DFT results

| formula | system | method | remark | result |
|---|---|---|---|---|
| non-crystalline In–Ga–Zn oxide with [In]:[Ga]:[Zn] = 3:1:2 | O atom (bonded to 2 In, 1 Ga and 1 Zn; to 1 In, 1 Ga and 2 Zn without the defect; 2.26 Å from the defect) at an O vacancy holding two H (charge 0; as two H on metals; the missing O was bonded to 1 In, 1 Ga and 2 Zn; nearest metals Zn at 1.9 Å, Ga at 1.9 Å, Zn at 2.2 Å, In at 2.8 Å and Ga at 3.4 Å) | LAK on r²SCAN geometries | such values missed their lab check; a learned potential made the glass | ¹⁷O QCC (C_Q) 3.76 MHz |
| Al2O3 on the Ga-terminated GaAs(001) surface | Al atom (bonded to 5 O at 1.82 to 1.93 Å; 6.4 Å into the amorphous Al2O3 from the interface) in a stack | HSE06 | one small model of the interface | q_Al (IAO, ground state) 1.33 e |